Computed values

bare (-111) surface of monoclinic HfO2, Cl atom (in Cl3Si; bonded to Si; one of 2 alike) of the adsorbed product of the step SiCl4 → SiCl3* + Cl*, surface coverage 0.76 nm⁻²; PBEsol ΔSCF on r2SCAN+rVV10 geometries (remark: not checked against measurements; the product may have lower forms); EB(Cl 2p3/2) − EB(Cl 2p3/2, Cl bonded to Si in SiCl4 gas) -1.11 eV